DFT results

Calculations on the recoil ejection of SiF2 from the surface of Si0.5Ge0.5(100)-(2×1), with one H on each dimer atom, then modified (H replaced by F: 4.9 per nm²) (kick along the outward normal to the group SiF2 as a whole, which has 2 Si-Si bonds to the surface and whose Si lies 3.01 Å below the highest atom, 1.22 nm² cell at 0 K, one trajectory after a recoil of 5.502 eV) with r2SCAN molecular dynamics yield a sphere-integrated magnetic moment on the SiF2 fragment after 488.8 fs of 0.00 Bohr magnetons, a sphere-integrated magnetic moment on the SiF2 fragment after 572.8 fs of 0.00 Bohr magnetons and a sphere-integrated magnetic moment on the SiF2 fragment after 652.3 fs of 0.00 Bohr magnetons.

Calculations on the recoil ejection of SiF2 from the surface of initially bare β-Si3N4(10-10), then modified (added HF: 6.8 per nm²) (SiF2 with 2 Si-N bonds to the surface given 13.9 eV of translational energy straight out along the normal, its Si starting 2.26 Å under the highest atom, single run in a 1.32 nm² cell at 0 K) with r2SCAN molecular dynamics yield a sphere-integrated magnetic moment on the SiF2 fragment after 8.44 fs of 0.00 Bohr magnetons, a sphere-integrated magnetic moment on the SiF2 fragment after 17.39 fs of 0.00 Bohr magnetons, a sphere-integrated magnetic moment on the SiF2 fragment after 30.89 fs of 0.00 Bohr magnetons, a sphere-integrated magnetic moment on the SiF2 fragment after 50.39 fs of 0.34 Bohr magnetons, a sphere-integrated magnetic moment on the SiF2 fragment after 80.39 fs of 0.00 Bohr magnetons and a sphere-integrated magnetic moment on the SiF2 fragment after 113.39 fs of 0.00 Bohr magnetons.